Simulation summary

* K3BrI2 (Imm2): PBEsol density 2.214 g/cm³, mean distance to the nearest neighbour 3.247 Å, lattice constant a 5.418 Å, lattice constant b 16.39 Å, lattice constant c 7.620 Å, mean distance from the K site to its 4 nearest neighbours 3.324 Å
* CrGaF6 (R-3): r2SCAN volume 11.6 Å³/atom
* MnPd11 intermetallic (Immm), collinear AFM, moments changing sign from one (110) plane to the next: PBEsol magnetic moment 0.00 μB/atom
* platinum copper silicide Pt5CuSi (P4/mmm), at the lattice parameters of Pt5AgSi: HSE06 elastic constant C33 232.7 GPa, elastic constant C44 62.63 GPa, Poisson's ratio (Hill average) 0.346, longitudinal speed of sound in a polycrystal 4.015 km/s, transverse speed of sound in a polycrystal 1.949 km/s, elastic Debye temperature 261.1 K
* MnCo3Pt2Ni2 (P-4m2), at 8 GPa: MS-B86bl magnetic moment 1.40 μB/atom
* lithium strontium arsenide Li4SrAs2 (R-3m): r2SCAN hole mass (harmonic mean over directions) 0.395 m_e
* C8H28F6N2O4V2 (P-1), at a pressure of 0.5 GPa: DD-r2SCANH magnetic moment 0.04 μB/atom
* antifluorite Mg2Ge, under biaxial strain of -1% in the (111) plane: PBEsol volume 21.1 Å³/atom
* IrCuAl2 intermetallic (Cmme), at a pressure of 3 GPa: r2SCAN volume 13.1 Å³/atom
* iron palladium platinum boride Fe4PdPtB4 (P4/m), collinear AFM, moments changing sign from one (001) plane to the next: WC (remark: doubtful: it includes the strain energy of another functional's geometry) energy relative to the ferromagnetic start 59.68 meV per Fe atom
* Cs2BaSrTe2F2 (P4mm): LDA theoretical smallest direct gap 1.171 eV
* rhodium iron nickel oxide RhFeNi2O6 (R3), R3 chemical order, 100% hetero-pairs: vdW-DF2 largest spin moment on one atom 1.229 μB